* wurtzite GaN in P63mc, B on Ga's site next to Fe on Ga's site, charge +1, spin 3, about C1 symmetry, nucleus: Ga with 4 N at 1.93 to 1.94 Å, 4.49 Å from the atom with the most spin: DD-PBE0 on HSE06 geometries (remark: a state with opposed spins is lower; not HSE06's ground state) ⁶⁹Ga quadrupole coupling constant 12.3 MHz, spin density integrated over the atom's Voronoi cell -0.004 electrons
* beta-Ga2O3, C interstitial, charge +1, spin 1/2, about C1 symmetry, nucleus: Ga with 6 O at 1.92 to 2.14 Å, 4.58 Å from the atom with the most spin: DD-PBE0 on HSE06 geometries (remark: this charge is never the stable one) ⁶⁹Ga quadrupole coupling constant 13.2 MHz, spin density integrated over the atom's Voronoi cell 0.004 electrons
* wurtzite AlN, Ga substitutional on Al adjacent to interstitial N, charge +1, spin 1, about Cs symmetry, nucleus: Ga with 4 N at 1.89 to 1.96 Å, part of the defect, 1.96 Å from the atom with the most spin: r2SCAN on HSE06 geometries ⁶⁹Ga quadrupole coupling constant 45.9 MHz, spin density integrated over the atom's Voronoi cell 0.031 electrons
* Ga1 In1 O4 Zn1 in P2/m, W substitutional on Ga, Ga and Zn ordered in rows, charge +1, spin 1, about Cs symmetry, nucleus: Ga with 4 O at 1.88 to 1.90 Å, 3.19 Å from the atom with the most spin: DD-PBE0 on HSE06 geometries ⁶⁹Ga quadrupole coupling constant -9.07 MHz, spin density integrated over the atom's Voronoi cell 0.017 electrons